Calculated properties

Crystal, System, Theory, Remark, Absolute IR intensity A per cell (E-field perpendicular to the surface) [km/mol]
"hydroxylated monoclinic HfO2(001), with 7.6 bridging OH per nm²", "band of the Mo-Cl stretch of Cl bonded to Mo (one mode per cell) at the reacting site after the step O-H* + MoO2Cl2 → O-MoO2Cl* + HCl, 1.1 nm² cell", r2SCAN+rVV10, "not checked against measurements; the product may have lower forms; less sure, as it couples to atoms that were held", 7.3
α-cristobalite SiO2(101) with 4.9 single silanols per nm², "band of the C-C stretch of CH bonded to two C (mixed with the bend of CH bonded to two C; the 3rd highest in wavenumber of 4 such; one mode per cell) at the reacting site after the step O-H* + SiPh(OMe)3 → O-SiPh(OMe)2* + MeOH, 1.6 nm² cell", r2SCAN+rVV10, not checked against measurements; the product may have lower forms, 0.8
uncovered (110) face of molybdenum, "band of the symmetric C-H stretch of CH3 bonded to N (one mode per cell) at the reacting site after the step NMe2* → MeN=CH2* + H* (earlier: NMe2 is adsorbed alone), simulation cell of 1.1 nm²", rev-vdW-DF2, not checked against measurements; the product may have lower forms, 21
(101̄0) surface of GaN with one NH₂ group bonded to each outermost gallium and one hydrogen atom to each outermost nitrogen, "band of the bend of NH bonded to Ga and Si (the lower in wavenumber of 2 such; one mode per cell) at the reacting site after the step N-H* + SiMe3(NMe2) → N-SiMe3* + HNMe2, simulation cell of 1.0 nm²", PBEsol, not checked against measurements; another conformer than in r2SCAN+rVV10; the product may have lower forms, 3.6
a-InGaZnO₄ with 6.9 surface OH sites per nm², "band of the bend of OH bonded to Ga and In (mixed with the bend of OH bonded to two Zn; the 3rd highest in wavenumber of 4 such; one mode per cell) at the reacting site after the step O-H* + O-WF5* → (O)2WF4* + HF (earlier: WF6 binds at O-H and loses F as HF), simulation cell of 1.2 nm²", PBEsol, "not checked against measurements; one small patch, and a learned potential made the glass; the product may have lower forms", 1.2
"NH₂/NH-terminated β-Si₃N₄(0001) (6.0 NH₂ nm⁻², 6.0 NH nm⁻²)", "band of the wag of CH2 bonded to C and Si (mixed with the bend of NH bonded to two Si; one mode per cell) at the reacting site after the step N-H* + Si(nPr)(OMe)3 → N-Si(nPr)(OMe)2* + MeOH, simulation cell of 1.5 nm²", PBEsol, not checked against measurements; the product may have lower forms, 5.7
"hydroxylated α-Al2O3(0001), with 15.3 bridging OH per nm²", "band of the O-H stretch of weakly hydrogen-bonded OH bonded to two Al (the lower in wavenumber of 2 such; one mode per cell) at the reacting site before the step O-SiMe3* + ZnEt2 → O-ZnEt* + SiMe3Et (earlier: SiMe3(NMe2) binds at O-H and loses NMe2 as HNMe2), 1.4 nm² cell", rev-vdW-DF2, not checked against measurements, 4.7
H-passivated Si(100)-2×1 surface made up of H–Si–Si–H dimers, "band of the Mo-O stretch of O bonded to Mo (one mode per cell) at the reacting site after the step Si-H* + MoOCl4 → Si-MoOCl3* + HCl, simulation cell of 1.2 nm²", rev-vdW-DF2, not checked against measurements; the product may have lower forms, 0.0
(001) facet of monoclinic ZrO₂ hydroxylated to 7.5 bridging OH sites per nm², "band of the Mo-O stretch of O bonded to Mo (one mode per cell) at the reacting site after the step O-H* + MoO2Cl2 → O-MoO2Cl* + HCl, simulation cell of 1.1 nm²", PBEsol, not checked against measurements; the product may have lower forms, 74
bare Al(111), "band of the antisymmetric N-C stretch of CH3 bonded to N (mixed with the rock of CH3 bonded to N; the lower in wavenumber of 2 such; one mode per cell) at the reacting site before the step SiMe3* → SiMe2* + Me* (earlier: SiMe3(NMe2) dissociates at its bond to NMe2), 1.1 nm² cell", PBEsol, not checked against measurements, 0.0